monoclinic Cs1 F4 K2 Tl1 (space group #8) / DFT-r2SCAN / low-frequency dielectric constant: 13